Calculated properties

We ran transition-state theory on ωB97M-V//r2SCAN+rVV10 on the reaction C2H3O2* + H2O → AcOH + OH* at a full inhibitor layer of acetic acid (bound by AcOH + OH* → C2H3O2* + H2O; 4.5 per nm²) on hydroxylated monoclinic ZrO2(-111), with 4.5 bridging OH per nm² (1.33 nm² cell, gas at 10 Pa) (remark: r2SCAN+rVV10 missed its lab check on layers' densities and losses; a higher saddle may lie on the way; the loss may only thin the layer; the saddle may be that of another motion) and found that its log10(r_net / s⁻¹) per site at 150 °C, competing reactions neglected is -9.4, its log10(r_net / s⁻¹) per site at 250 °C, competing reactions neglected is -4.9, its log10(r_net / s⁻¹) per site at 350 °C, competing reactions neglected is -3.0 and its log10(r_net / s⁻¹) per site at 450 °C, competing reactions neglected is -1.8.

We ran transition-state theory on ωB97M-V//r2SCAN+rVV10 on the reaction Hf(NMe2)4 → HfC8H24N4(H)* (in which the surface's O-H bond parts, with what it took from the surface in brackets; Hf(NMe2)4 = tetrakis(dimethylamido)hafnium) at a full inhibitor layer of chlorotrimethylsilane (bound by SiMe3Cl + H* → SiC3H9* + HCl; 2.5 per nm²) on amorphous HfO2 with 6.7 OH/nm² (1.19 nm² surface unit cell, gas-phase pressure of 10 Pa) (remark: not checked against measurements; a product has no bond to the surface, and might desorb; one patch of a glass that a learned potential made; the product can fall back, so it assumes a further step that takes 1 s; with estimated vibrations) and found that its log10(r_net / s⁻¹) per site at 150 °C, competing reactions neglected is -12.0, its log10(r_net / s⁻¹) per site at 250 °C, competing reactions neglected is -13.7 and its log10(r_net / s⁻¹) per site at 350 °C, competing reactions neglected is -14.8.

When the reaction [CH3O3S]* + Ru(tmm)(CO)3 → [CH3O3S]Ru(tmm)(CO)2* + CO (Ru(tmm)(CO)3 = tricarbonyl(trimethylenemethane)ruthenium) at a full inhibitor layer of methanesulfonic acid (bound by MeSO3H → CH3SO3* + ½ H2; 5.7 per nm²) on clean Ru(0001) surface (1.57 nm² surface unit cell, gas-phase pressure of 10 Pa) is calculated with transition-state theory on r2SCAN+rVV10 (remark: not checked against measurements; a product has no bond to the surface, and might desorb; an unconfirmed saddle; with estimated vibrations), the log10(r_net / s⁻¹) per site at 150 °C, competing reactions neglected is -15.4, the log10(r_net / s⁻¹) per site at 250 °C, competing reactions neglected is -12.7 and the log10(r_net / s⁻¹) per site at 350 °C, competing reactions neglected is -10.8.

When the reaction Ru(EtCp)2 → C14H17Ru* + H* (by C-H scission; Ru(EtCp)2 = bis(ethylcyclopentadienyl)ruthenium) at a full inhibitor layer of (dimethylamino)trimethylsilane (bound by SiMe3(NMe2) → SiC5H14N* + ½ H2; 2.0 per nm²), less one molecule per cell, on bare Co(0001) (1.47 nm² cell, gas at 10 Pa) is calculated with transition-state theory on r2SCAN+rVV10 (remark: not checked against measurements; assumes that the H is carried off; the top may be a constrained point on the way into the layer; with estimated vibrations), the log10(r_net / s⁻¹) per site at 150 °C, competing reactions neglected is 0.7, the log10(r_net / s⁻¹) per site at 250 °C, competing reactions neglected is 0.5 and the log10(r_net / s⁻¹) per site at 350 °C, competing reactions neglected is 0.2.

We ran transition-state theory on optB88-vdW//r2SCAN+rVV10 on the reaction Mo-[C3H7Si]* + MoCl5 → Mo-MoCl4* + [C3H7Si]Cl at a full inhibitor layer of trichloro(propyl)silane (bound by Si(nPr)Cl3 → SiC3H7* + 3 Cl*; 2.0 per nm²) on bare Mo(110) (1.54 nm² cell, gas at 10 Pa) (remark: not checked against measurements; a higher saddle may lie on the way; from a constrained structure, not a true saddle; other bonds change too; the product can fall back, so it assumes a further step that takes 1 s; with estimated vibrations) and found that its log10(r_net / s⁻¹) per site at 250 °C, competing reactions neglected is -0.8, its log10(r_net / s⁻¹) per site at 400 °C, competing reactions neglected is 1.1 and its log10(r_net / s⁻¹) per site at 550 °C, competing reactions neglected is 0.8.

When the reaction O-H* + Ru(tmm)(CO)3 → O-Ru(CO)3(tmm·H)* (Ru(tmm)(CO)3 = tricarbonyl(trimethylenemethane)ruthenium) at a full inhibitor layer of aniline (bound by aniline + OH* → C6H6N* + H2O; 4.5 per nm²), less one molecule per cell, on amorphous Al2O3 with 7.2 OH per nm² (1.11 nm² cell, gas at 10 Pa) is calculated with transition-state theory on optB88-vdW//r2SCAN+rVV10 (remark: not checked against measurements; a surface atom is drawn up, over an unknown barrier; from a constrained structure, not a true saddle; one patch of a glass that a learned potential made; the final products' energy is unknown; the slab has a lower form; with estimated vibrations), the log10(r_net / s⁻¹) per site at 150 °C, competing reactions neglected is -36.9, the log10(r_net / s⁻¹) per site at 250 °C, competing reactions neglected is -30.2 and the log10(r_net / s⁻¹) per site at 350 °C, competing reactions neglected is -25.6.

When the reaction Hf(NMe2)4 → Hf(NMe2)3* + NMe2* (Hf(NMe2)4 = tetrakis(dimethylamido)hafnium) at a full inhibitor layer of hexanethiol (bound by HexSH → C6H13S* + ½ H2; 6.1 per nm²) on clean W(110) surface (1.48 nm² surface unit cell, gas-phase pressure of 10 Pa) is calculated with transition-state theory on r2SCAN+rVV10 (remark: not checked against measurements; from a constrained structure, not a true saddle; the final products' energy is unknown; the inhibitors move aside, over an unknown barrier; with estimated vibrations), the log10(r_net / s⁻¹) per site at 150 °C, competing reactions neglected is -151.1, the log10(r_net / s⁻¹) per site at 250 °C, competing reactions neglected is -123.6 and the log10(r_net / s⁻¹) per site at 350 °C, competing reactions neglected is -104.9.

We ran transition-state theory on optB88-vdW//r2SCAN+rVV10 on the reaction O-H* + HfCp(NMe2)3 → O-Hf(C5H5)(NMe2)2* + HNMe2 (HfCp(NMe2)3 = (cyclopentadienyl)tris(dimethylamido)hafnium) at a full inhibitor layer of butyltrihydroxysilane (bound by Si(nBu)(OH)3 + H* → SiC4H11O2* + H2O; 2.8 per nm²) on amorphous SiO2 with 4.1 OH/nm² (1.45 nm² surface unit cell, gas-phase pressure of 10 Pa) (remark: not checked against measurements; an unconfirmed saddle; one patch of a glass that a learned potential made; the separated products may be too high; the slab has a lower form; with estimated vibrations) and found that its log10(r_net / s⁻¹) per site at 150 °C, competing reactions neglected is -6.4, its log10(r_net / s⁻¹) per site at 250 °C, competing reactions neglected is -6.0 and its log10(r_net / s⁻¹) per site at 350 °C, competing reactions neglected is -5.9.

When the reaction C4H9S* → C4H8 + SH* at a full inhibitor layer of butanethiol (bound by BuSH + OH* → C4H9S* + H2O; 4.1 per nm²) on amorphous MoO3 with 4.1 OH per nm² (a model of molybdenum's native oxide) (1.46 nm² cell) is calculated with transition-state theory on r2SCAN+rVV10 (remark: this method missed its lab check on layers' densities and losses; its electronic state is in doubt; may be too low, as electrons probably enter the slab's coarsely sampled conduction band; one patch of a glass that a learned potential made; the loss may only thin the layer), the log10(r_net / s⁻¹) per site at 150 °C, competing reactions neglected is -9.5, the log10(r_net / s⁻¹) per site at 250 °C, competing reactions neglected is -5.1, the log10(r_net / s⁻¹) per site at 350 °C, competing reactions neglected is -2.0 and the log10(r_net / s⁻¹) per site at 450 °C, competing reactions neglected is 0.1.

When the reaction O-H* + Ru(tmm)(CO)3 → O-Ru(CO)3(tmm·H)* (Ru(tmm)(CO)3 = tricarbonyl(trimethylenemethane)ruthenium) at a full inhibitor layer of acetylacetone (enol) (bound by Hacac + OH* → C5H7O2* + H2O; 2.8 per nm²), less one molecule per cell, on native oxide of Co metal (wurtzite CoO(0001) model, 5.7 bridging OH groups per nm²) (1.40 nm² surface unit cell, gas-phase pressure of 10 Pa) is calculated with transition-state theory on optB88-vdW//r2SCAN+rVV10 (remark: not checked against measurements; from a constrained structure, not a true saddle; other bonds change too; the true top may be higher; this method nearly closes the oxide's gap; with estimated vibrations), the log10(r_net / s⁻¹) per site at 150 °C, competing reactions neglected is -11.7, the log10(r_net / s⁻¹) per site at 250 °C, competing reactions neglected is -9.6 and the log10(r_net / s⁻¹) per site at 350 °C, competing reactions neglected is -8.4.

We ran transition-state theory on r2SCAN+rVV10 on the reaction Ru(tmm)(CO)3 → Ru(tmm)(CO)2* + CO (Ru(tmm)(CO)3 = tricarbonyl(trimethylenemethane)ruthenium) at a full inhibitor layer of (dimethylamino)trimethylsilane (bound by SiMe3(NMe2) + H* → SiC3H9* + C2H7N; 2.8 per nm²) on Cu2O(100) slab with 5.6 bridge-bonded OH per nm² (native Cu oxide model) (1.43 nm² surface unit cell, gas-phase pressure of 10 Pa) (remark: not checked against measurements; from a constrained structure, not a true saddle; the final products' energy is unknown; with estimated vibrations) and found that its log10(r_net / s⁻¹) per site at 150 °C, competing reactions neglected is -41.8, its log10(r_net / s⁻¹) per site at 250 °C, competing reactions neglected is -34.1 and its log10(r_net / s⁻¹) per site at 350 °C, competing reactions neglected is -28.8.

We ran transition-state theory on rev-vdW-DF2//r2SCAN+rVV10 on the reaction [C5H4N]* + Ru(EtCp)2 → EtCp* + [C5H4N]Ru(EtCp)* (Ru(EtCp)2 = bis(ethylcyclopentadienyl)ruthenium) at a full inhibitor layer of pyridine (bound by pyridine → C5H4N* + ½ H2; 4.7 per nm²) on clean Cu(111) surface (1.48 nm² surface unit cell, gas-phase pressure of 10 Pa) (remark: not checked against measurements; from a constrained structure, not a true saddle; the final products' energy is unknown; with estimated vibrations) and found that its log10(r_net / s⁻¹) per site at 150 °C, competing reactions neglected is -70.5, its log10(r_net / s⁻¹) per site at 250 °C, competing reactions neglected is -57.1 and its log10(r_net / s⁻¹) per site at 350 °C, competing reactions neglected is -48.0.

When the reaction O-[C4H12NSi]* + Hf(NMe2)4 → O-Hf(NMe2)3* + [C4H12NSi]NMe2 (Hf(NMe2)4 = tetrakis(dimethylamido)hafnium) at a full inhibitor layer of bis(dimethylamino)dimethylsilane (bound by SiMe2(NMe2)2 + H* → SiC4H12N* + C2H7N; 3.1 per nm²), less one molecule per cell, on amorphous Ta2O5 with 4.7 OH per nm² (1.27 nm² cell, gas at 10 Pa) is calculated with transition-state theory on HSE06-D3(BJ)//r2SCAN+rVV10 (remark: not checked against measurements; from a constrained structure, not a true saddle; one patch of a glass that a learned potential made; other bonds change too; the slab has a lower form; the true top may be higher; with estimated vibrations), the log10(r_net / s⁻¹) per site at 150 °C, competing reactions neglected is -17.5, the log10(r_net / s⁻¹) per site at 250 °C, competing reactions neglected is -15.4 and the log10(r_net / s⁻¹) per site at 350 °C, competing reactions neglected is -14.0.

We ran transition-state theory on optB88-vdW//r2SCAN+rVV10 on the reaction Ru(tmm)(CO)3 → Ru(tmm)(CO)2* + CO* (Ru(tmm)(CO)3 = tricarbonyl(trimethylenemethane)ruthenium) at a full inhibitor layer of thiophene (bound by thiophene → C4H3S* + ½ H2; 3.9 per nm²) on pristine TiN(100) (1.78 nm² surface unit cell, gas-phase pressure of 10 Pa) (remark: not checked against measurements; from a constrained structure, not a true saddle; its electronic state is in doubt; other bonds change too; the product can fall back, so it assumes a further step that takes 1 s; the top may be a constrained point on the way into the layer; with estimated vibrations) and found that its log10(r_net / s⁻¹) per site at 150 °C, competing reactions neglected is -21.5, its log10(r_net / s⁻¹) per site at 250 °C, competing reactions neglected is -20.0 and its log10(r_net / s⁻¹) per site at 350 °C, competing reactions neglected is -19.0.

We ran transition-state theory on optB88-vdW//r2SCAN+rVV10 on the reaction N-H* + HfCl4 → N-HfCl3* + HCl on β-Si3N4(0001) surface terminated with 6.0 OH nm⁻² and 6.0 NH nm⁻² (1.50 nm² surface unit cell, gas-phase pressure of 10 Pa) (remark: r2SCAN+rVV10 missed its lab check on sticking probabilities; a higher saddle may lie on the way; a lower path may exist; includes a surface proton's move; other bonds change too; the slab has a lower form; with estimated vibrations) and found that its log10(r_net / s⁻¹) per site at 150 °C, competing reactions neglected is -17.7, its log10(r_net / s⁻¹) per site at 250 °C, competing reactions neglected is -12.2, its log10(r_net / s⁻¹) per site at 350 °C, competing reactions neglected is -10.0 and its log10(r_net / s⁻¹) per site at 450 °C, competing reactions neglected is -8.7.

We ran transition-state theory on HSE06-D3(BJ)//r2SCAN+rVV10 on the reaction Si-H* + SiH2Cl2 → Si-Cl* + SiH3Cl on H/Si0.5Ge0.5(100)-(2×1) (two H per dimer, one on each atom) (1.22 nm² surface unit cell, gas-phase pressure of 10 Pa) (remark: r2SCAN+rVV10 missed its lab check on sticking probabilities; one random arrangement of the alloy; with estimated vibrations) and found that its log10(r_net / s⁻¹) per site at 150 °C, competing reactions neglected is -12.1, its log10(r_net / s⁻¹) per site at 250 °C, competing reactions neglected is -9.7, its log10(r_net / s⁻¹) per site at 350 °C, competing reactions neglected is -8.0 and its log10(r_net / s⁻¹) per site at 450 °C, competing reactions neglected is -6.8.

We ran transition-state theory on rev-vdW-DF2//r2SCAN+rVV10 on the reaction O-H* + SnCl4 → O-SnCl3* + HCl on amorphous Si2N2O with 1.7 NH2, 3.4 OH and 3.4 NH per nm² (1.18 nm² cell, gas at 10 Pa) (remark: this method missed its lab check on sticking probabilities; its edge-sharing tetrahedra may be unusually reactive; one patch of a glass that a learned potential made; the slab has a lower form; with estimated vibrations) and found that its log10(r_net / s⁻¹) per site at 150 °C, competing reactions neglected is 1.0, its log10(r_net / s⁻¹) per site at 250 °C, competing reactions neglected is 0.4, its log10(r_net / s⁻¹) per site at 350 °C, competing reactions neglected is 0.1 and its log10(r_net / s⁻¹) per site at 450 °C, competing reactions neglected is -0.2.

When the reaction N-H* + RuCp2 → N-Ru(C5H5)* + CpH (RuCp2 = bis(cyclopentadienyl)ruthenium) on (3 NH2 + 1 NH3) per 4 top Al atoms on AlN(0001) (1.00 nm² surface unit cell, gas-phase pressure of 10 Pa) is calculated with transition-state theory on HSE06-D3(BJ)//r2SCAN+rVV10 (remark: r2SCAN+rVV10 missed its lab check on sticking probabilities; the polar slab has an unscreened field), the log10(r_net / s⁻¹) per site at 150 °C, competing reactions neglected is -37.0, the log10(r_net / s⁻¹) per site at 250 °C, competing reactions neglected is -29.8, the log10(r_net / s⁻¹) per site at 350 °C, competing reactions neglected is -24.9 and the log10(r_net / s⁻¹) per site at 450 °C, competing reactions neglected is -21.4.